First-principles data

## Cs2U(BO3)2 [R-3m]
r2SCAN+U results
average volume of cesium atoms by Bader partitioning: 32.3 Å³
average volume of uranium atoms by Bader partitioning: 17.3 Å³
average volume of boron atoms by Bader partitioning: 1.8 Å³
average volume of oxygen atoms by Bader partitioning: 16.8 Å³